DFT results

| crystal | system | theory | remark | height of the conduction valley at 0.25 of the K-to-H distance above the conduction band minimum in the pristine host [eV] | change on doping in the energy of the conduction valley at 0.25 of the way from K to H relative to the band edge [eV] | depth of the K valence valley below the VBM, undoped host [eV] | variation with doping of the valence-band valley depth at K below the VB maximum [eV] |
|---|---|---|---|---|---|---|---|
| 2H-stacked MoSe$_2$ (P63/mmc) in which oxygen substitutes for 1% of the selenium atoms (impurity density 3.2×10²⁰ cm⁻³) | layered crystal in bulk form, neutral dopant superlattice, r2SCAN+rVV10 cell parameters of the undoped host, SOC excluded | r²SCAN on r²SCAN+rVV10 geometries | not checked against measurements | 0.179 | -0.040 | 0.322 | 0.030 |